First-principles data

LiAg2VS3Se (No. 8) / PET-OMAD-S (machine-learned potential) / B0 19 GPa
PbTiAs2O8 (No. 12), under biaxial strain of +1.5% in the (010) plane / LC-ωPBE / calculated energy gap 9.35 eV
Ta3Pd (No. 65), pressurized to 12 GPa / rev-vdW-DF2 / mean density of states in a window of roughly ±0.2 eV centred on EF 0.889 states/eV per atom / average Fermi velocity 4.272 10⁵ m/s
Ru5Ni2Ge4 (No. 156), in the Co5Ni2Ge4 lattice / DFT (r2SCAN) / mean density of states in a window of roughly ±0.4 eV centred on EF 0.606 states/eV per atom